Computed values

According to HSE, C substituting for O in low quartz (silicon dioxide) (net spin 1 μB at charge +1 and 2 μB at charge 0, in a metastable form at charge +1) (remark: one charge is never the lowest (negative U); such barriers missed their lab check, and real ones can be far lower) has a classical hole capture barrier at charge 0 from the configuration coordinate diagram of 0.03 eV and a Marcus barrier for hole capture in charge state 0 of 0.01 eV.
According to r²SCAN, a missing N atom in β-silicon nitride (on the N site with 3 Si neighbours at a mean 1.74 Å, net spin 1 μB at charge 0 and 0 μB at charge -1, in a metastable form at charge 0) (remark: such barriers missed their lab check, and real ones can be far lower) has a classical barrier for electron capture at charge state 0 (configuration-coordinate diagram) of 0.65 eV, an E_b (Marcus), electron capture, q = 0 of 0.61 eV, a classical hole capture barrier at charge -1 from the configuration coordinate diagram of 0.72 eV and a Marcus barrier for hole capture in charge state -1 of 0.53 eV.
At the HSE level, Mg substituting for Si in 4H-silicon carbide (space group No. 186) (on the quasi-cubic site of Si, net spin 1 μB at charge -1 and 0 μB at charge -2) (remark: from an extrapolated curve; such barriers missed their lab check, and real ones can be far lower) shows a classical hole capture barrier at charge -2 from the configuration coordinate diagram of 0.72 eV.
According to HSE, Te on O's site in beta-Ga2O3 (space group C2/m) (on the O site with 3 Ga neighbours at a mean 1.91 Å, net spin 0 μB at charge +6 and 1 μB at charge +5, in a metastable form at charge +6) (remark: it has rearranged away from the named sites; the same atoms are lower as another defect; one charge is never the lowest (negative U); an unsure charge correction; from an extrapolated curve; such barriers missed their lab check, and real ones can be far lower) has a classical barrier for electron capture at charge state +6 (configuration-coordinate diagram) of 0.36 eV.